DFT results

r²SCAN+rVV10 predicts that a free-standing (010) film of 6 cation layers cut from monoclinic (P21/c) ZrO2 (with 1 × (3 O replaced by 2 N) on each face per 27 Å² cell) (remark: not checked against measurements) has an absolute in-plane polar displacement of the cations with respect to the anions at mid-film of 0.027 Å.
r²SCAN+rVV10 predicts that a vacuum-separated Hf0.5Zr0.5O2 (001) slab containing 4 cation planes and constructed from the non-centrosymmetric orthorhombic structure (space group Pca2_1) (polar axis c, Hf and Zr in alternate planes, 1×2 cell, with 1 × (O²⁻ added on the positive face and O²⁻ taken off on the negative face) per 53 Å² cell) (remark: not checked against measurements; it may have no barrier to the lower form; only metastable) has an absolute in-plane polar displacement of the cations with respect to the anions at mid-film of 0.023 Å.
r²SCAN+rVV10 predicts that a freestanding (001)-oriented tetragonal HfO2 (P42/nmc) thin film with a thickness of 2 cation layers (indexed on a 3.6 × 3.6 × 5.2 Å cell, with 2 H2O taken up on each face per 25 Å² cell) (remark: not checked against measurements; it may have no barrier to the lower form; only metastable) has an absolute in-plane polar displacement of the cations with respect to the anions at mid-film of 0.046 Å and an out-of-plane cation–anion polar displacement magnitude δ_⊥ at the film center of 0.013 Å.
r²SCAN+rVV10 predicts that an unsupported monoclinic θ-Al2O3(001) film (C2/m, 5 cation layers) (indexed on a 11.8 × 2.9 × 5.6 Å cell, bare) (remark: not checked against measurements) has an out-of-plane cation–anion polar displacement magnitude δ_⊥ at the film center of 0.008 Å.